Within OFR2, HfZr<sub>2</sub>Ag (space group P4/mmm) ((110)-plane biaxial strain: -1%) is found to have a volume of 20.7 Å³/atom.

MoMn<sub>2</sub>Al<sub>5</sub> (space group I4/mmm) (-4.5% [100] uniaxial strain, lateral dimensions fixed) was studied in SCAN+rVV10, where its magnetic moment equals 0.62 μB/atom.

Zr<sub>2</sub>PtNiSi<sub>4</sub> (space group Pm) ((100)-plane biaxial strain: +3%) was studied in PET-OMat-S (machine-learned potential), where its volume equals 16.5 Å³/atom.

Within rVV10, ZrTi<sub>4</sub>Te<sub>10</sub> (space group P-3m1) is found to have a calculated band gap of 0.00 eV.